formula  space group  system  method  remark  log10 of the solubility in P atoms per host atom (100 °C)  log10 of the solubility in P atoms per host atom (400 °C)  log10 of the solubility in P atoms per host atom (800 °C)
TiSi  Pnma  interstitial P, under 1 bar of P2, if no compound forms  RPBE on rescaled r2SCAN geometries  not checked against measurements  -34.4  -21.3  -15.2
Ta (tantalum)  Im-3m  vacancy-trapped phosphorus, vacancies in thermal equilibrium, PH₃ and H₂ partial pressures of 1 bar each, neglecting compound formation  PBEsol on rescaled r2SCAN geometries  not checked against measurements; beyond the dilute limit, so only a formal value  10.6  6.6  5.0
Co  Fm-3m  P trapped at a vacancy, ferromagnetic, vacancies in equilibrium, under 1 bar of P2, if no compound forms  RPBE  not checked against measurements; beyond the dilute limit, so only a formal value  10.7  4.3  1.3